Calculated properties

Compound; Case; Theory; Remark; Highest harmonic eigenfrequency of the guest with the glass immobilised [1/cm]; Guest harm. vib. freq. (2nd highest, glass fixed) [1/cm]; Harmonic vibrational frequency of the guest's 3rd highest mode with the glass atoms frozen [1/cm]
amorphous Y2Si2O7; one He atom, at one cell's lowest site, centred 2.56 Å from the nearest atom of the undisturbed glass, closest contact He to O 2.60 Å, at rest; r2SCAN+rVV10; a learned potential made the glass; 300; 170; 120